Computed values

| formula | space group | functional | strong-absorption edge at α = 10 × 10⁴ cm⁻¹ [eV] | reflectivity R(λ = 589 nm) [%] | refractive index n (λ = 589 nm) | optical constant k at λ = 589 nm | refractive index n (λ = 193 nm) | optical constant k at λ = 193 nm |
|---|---|---|---|---|---|---|---|---|
| Al3B3N3SbP2 | P31m | DFT-PBEsol | 2.444 | 29.81 | 3.401 | 0.116 | 2.721 | 1.961 |